Calculated properties

DFT (r2SCAN) predicts that Ir2VIn [P4/mmm] has a main component Vzz of the EFG tensor at V of -1.43 ×10²¹ V/m², a η of the EFG at V of 0.67, an absolute value of eQV_zz/h at the vanadium nucleus of 1.80 MHz, a position of the highest-frequency peak in the vanadium NQR spectrum of 0.367 MHz, a main component Vzz of the EFG tensor at In of -5.49 ×10²¹ V/m² and a η of the EFG at In of 0.11. DFT (r2SCAN) gives SrIrPdGaSn [P4/nmm] a main component Vzz of the EFG tensor at Sr of -0.41 ×10²¹ V/m², a η of the EFG at Sr of 0.00, an absolute value of eQV_zz/h at the strontium nucleus of 3.05 MHz, a position of the highest-frequency peak in the strontium NQR spectrum of 0.508 MHz, a main component Vzz of the EFG tensor at Pd of 4.43 ×10²¹ V/m² and a η of the EFG at Pd of 0.00.